Ni4AlGe3 (Im-3m) was studied in r2SCAN+rVV10, where its E_form equals -0.16 eV/atom.
Within DFT (r2SCAN), Hg4Se3Te (R3m) is found to have a ρ of 7.813 g cm⁻³, a mean nearest-neighbour (NN) spacing of 2.693 Å, a lattice constant a of 4.443 Å, a c of 43.52 Å and a mean Hg-site bond distance (CN = 4) of 2.722 Å.
AgMg₄Pt₃Sb₄ (#215) was studied in PET-OMAD-S (machine-learned potential), where its E_form equals -0.58 eV/atom.
Within HSE06+D3(BJ), O₂S₂Sb₄SeTe (#8) is found to have a hole effective mass (harmonic mean over directions) of 0.289 mₑ, a G_VRH of 25.44 GPa, a Young's modulus (Voigt–Reuss–Hill average) of 61.30 GPa, a highest zone-center phonon frequency of the computed cell of 607.7 1/cm, an alloy formation enthalpy from the C2/m parent compounds Sb₂OSSe and Sb₂OSTe of 3.308 meV/atom and a VRH Poisson's ratio of 0.205.
Within BLYP, Hf4CO (P2/m) is found to have a V/N of 16.5 A^3/atom.
Within DFT (PBEsol), SrPd2Au (R-3m) is found to have a second-order elastic constant C13 of 11.23 GPa, a second-order elastic constant C33 of 80.26 GPa, a second-order elastic constant C44 of 8.59 GPa, a free-carrier plasma energy averaged over all directions of 5.485 eV, a free-carrier plasma energy in the ab plane of 6.323 eV and a c-axis Drude plasma frequency of 3.208 eV.
Within hybrid DFT (HSE06), N₂TaW (#31) is found to have a theoretical band gap Eg of 0.00 eV.
Within DFT (PBEsol), BiIO₆Rb₂ (#225) is found to have a V/N of 15.1 A^3/atom.
Within DFT (r2SCAN), PTi₆ (#162) (remark: without LO-TO splitting) is found to have a highest-frequency Γ mode without LO–TO splitting of 471 1/cm.
Within HSE12, Bi₂Cu₂Zr (#164) is found to have a DOS within ~0.2 eV of EF of 0.261 states/eV per atom.
Within DFT (PBEsol), AgGaMg₂Se₄ (#121) (+3.38% shear deformation between [100] and [001]) (remark: doubtful) is found to have an average high-frequency dielectric constant of 6.548 and a directionally averaged long-wavelength refractive index of 2.559.
Within DFT (r2SCAN), Cs₂HIRb₂Te (#44) is found to have an E_form of -1.13 eV/atom.
BGaP₂ (#156) (ε_biax = +0.8% in the (10-10) plane) was studied in PET-OMAD-S (machine-learned potential), where its energy difference ΔE with respect to the unstrained lattice equals 1.498 meV/atom and its direction-averaged in-plane stress σip (positive for tension) equals 1.930 GPa.
Within DFT (r2SCAN), Al₂Ga₄PSb₅ (#156) is found to have an E_form of -0.25 eV/atom.
Ag2TeI6 (R-3) was studied in r2SCAN+D3(BJ), where its V/N equals 35.7 A^3/atom.
Within DFT (r2SCAN), Li5InO4 (C2/m) is found to have an electron effective mass of 0.56 mₑ.